Computed values

* BaRuAs (P4/nmm): PBEsol (ρλ)_ab 25.81 10⁻¹⁶ Ω m², ρ_0λ along c 28.33 10⁻¹⁶ Ω m², ν (Hill average) 0.231
* YRhNiB2C (I-4m2): PBEsol (ρλ)_ab 22.21 10⁻¹⁶ Ω m², ρ_0λ along c 17.56 10⁻¹⁶ Ω m², ν (Hill average) 0.328, polycrystalline longitudinal sound velocity 6.820 km s⁻¹, speed of sound (shear waves, polycrystal) 3.447 km s⁻¹, elastic-constant Debye temperature T_D 513.2 K
* Ca2AgCd (P4/mmm), fixed Ca2AgIn cell: PBEsol (ρλ)_ab 10.04 10⁻¹⁶ Ω m², ρ_0λ along c 10.12 10⁻¹⁶ Ω m²
* Ir (iridium) (R-3m): r2SCAN (ρλ)_ab 4.311 10⁻¹⁶ Ω m², ρ_0λ along c 5.576 10⁻¹⁶ Ω m²
* Y3GeTe2 (P-3m1): PBEsol (ρλ)_ab 22.84 10⁻¹⁶ Ω m², ρ_0λ along c 22.49 10⁻¹⁶ Ω m², ν (Hill average) 0.254, polycrystalline longitudinal sound velocity 4.404 km s⁻¹, speed of sound (shear waves, polycrystal) 2.529 km s⁻¹, elastic-constant Debye temperature T_D 278.5 K
* MgTaAu2 (I4/mmm), on the lattice of MgTaIr2: PBEsol (ρλ)_ab 9.159 10⁻¹⁶ Ω m², ρ_0λ along c 13.15 10⁻¹⁶ Ω m²
* Sc3Zn2Cd (P4/mmm): PBEsol (ρλ)_ab 12.47 10⁻¹⁶ Ω m², ρ_0λ along c 13.65 10⁻¹⁶ Ω m², ν (Hill average) 0.266, polycrystalline longitudinal sound velocity 5.045 km s⁻¹, speed of sound (shear waves, polycrystal) 2.850 km s⁻¹, elastic-constant Debye temperature T_D 353.6 K
* Sr2YLaIr (P4/mmm): PBEsol (ρλ)_ab 33.17 10⁻¹⁶ Ω m², ρ_0λ along c 27.99 10⁻¹⁶ Ω m², ν (Hill average) 0.309, polycrystalline longitudinal sound velocity 3.368 km s⁻¹, speed of sound (shear waves, polycrystal) 1.771 km s⁻¹, elastic-constant Debye temperature T_D 176.6 K
* Mo2C (dimolybdenum carbide) (P-3m1), fixed Ta2C cell: SG4 (ρλ)_ab 9.016 10⁻¹⁶ Ω m², ρ_0λ along c 6.406 10⁻¹⁶ Ω m²
* LuY2Cu (P4/mmm), fixed LaY2Cu cell: r2SCAN (ρλ)_ab 13.03 10⁻¹⁶ Ω m², ρ_0λ along c 35.71 10⁻¹⁶ Ω m²
* Mo2Al (P-3m1): LDA (ρλ)_ab 8.893 10⁻¹⁶ Ω m², ρ_0λ along c 11.84 10⁻¹⁶ Ω m²
* Ni2SnSb (P-6m2), (0001) biaxial strain, ε = +1.2%: PBEsol (ρλ)_ab 7.813 10⁻¹⁶ Ω m², ρ_0λ along c 17.44 10⁻¹⁶ Ω m², energy relative to the unstrained structure 2.903 meV per atom, half-trace of the in-plane stress tensor (compression negative) 2.531 GPa
* YNi2Al (P4/mmm): r2SCAN (ρλ)_ab 9.555 10⁻¹⁶ Ω m², ρ_0λ along c 8.523 10⁻¹⁶ Ω m²
* AuPd2Sn (I-4m2): r2SCAN (ρλ)_ab 11.85 10⁻¹⁶ Ω m², ρ_0λ along c 9.250 10⁻¹⁶ Ω m²
* Y5Mg (P-6m2): PBEsol (ρλ)_ab 14.55 10⁻¹⁶ Ω m², ρ_0λ along c 25.65 10⁻¹⁶ Ω m², ν (Hill average) 0.283, polycrystalline longitudinal sound velocity 3.939 km s⁻¹, speed of sound (shear waves, polycrystal) 2.167 km s⁻¹, elastic-constant Debye temperature T_D 231.1 K
* NiCu2 (I4/mmm): r2SCAN (ρλ)_ab 6.048 10⁻¹⁶ Ω m², ρ_0λ along c 8.577 10⁻¹⁶ Ω m²
* TiGaAl2 (I4/mmm): r2SCAN (ρλ)_ab 13.47 10⁻¹⁶ Ω m², ρ_0λ along c 15.43 10⁻¹⁶ Ω m²
* ScPt2Ga (I-4m2): r2SCAN (ρλ)_ab 12.86 10⁻¹⁶ Ω m², ρ_0λ along c 18.42 10⁻¹⁶ Ω m²
* alpha-tungsten, +0.5% [111] uniaxial strain: PBEsol (ρλ)_ab 7.894 10⁻¹⁶ Ω m², ρ_0λ along c 7.990 10⁻¹⁶ Ω m², energy relative to the unstrained structure 0.428 meV per atom, uniaxial stress (tension positive) 1.821 GPa
* Mg3RhCu2 (P4/mmm): PBEsol (ρλ)_ab 11.10 10⁻¹⁶ Ω m², ρ_0λ along c 9.796 10⁻¹⁶ Ω m², ν (Hill average) 0.277, polycrystalline longitudinal sound velocity 5.176 km s⁻¹, speed of sound (shear waves, polycrystal) 2.875 km s⁻¹, elastic-constant Debye temperature T_D 387.0 K
* body-centered tetragonal indium: r2SCAN+SOC (ρλ)_ab 7.668 10⁻¹⁶ Ω m², ρ_0λ along c 7.332 10⁻¹⁶ Ω m²
* RuPtAl2 (P4/mmm): r2SCAN (ρλ)_ab 21.64 10⁻¹⁶ Ω m², ρ_0λ along c 18.09 10⁻¹⁶ Ω m²
* AuPt3 (I4/mmm): r2SCAN (ρλ)_ab 6.743 10⁻¹⁶ Ω m², ρ_0λ along c 7.039 10⁻¹⁶ Ω m²
* PtTeSe (P3m1): r2SCAN (ρλ)_ab 40.19 10⁻¹⁶ Ω m², ρ_0λ along c 34.69 10⁻¹⁶ Ω m²